First-principles data

AM05 gives Sc2HfTiRu2Co2 (P4mm) (1 + 1 superlattice) a net magnetization of 0.0 Bohr magnetons per atom.
PBEsol gives CrCu3 (Pm-3m) (remark: not the ground state; doubtful) a net magnetization of 0.0 Bohr magnetons per atom.